DFT results

SbTeCl (space group P3m1) | TASK | calculated VBM–CBM gap 1.72 eV
LaIrGeN, slab model of the (100) surface, about 10 Å thick, orientation given in the ordered crystal's axes, with cobalt in place of the outermost iridium | HSE (remark: doubtful: the cells may be in different spin or electronic states, so their differences needn't come from the stated change) | work function Φ 2.76 eV
Ti4CoIr3As4 (space group P-43m) | r2SCAN+rVV10 | electron effective mass m* 0.61 m_0
CaLaPdAu (space group F-43m), (110) surface plane, 12.7 Å thick film | GGA-PBEsol | work function Φ 2.78 eV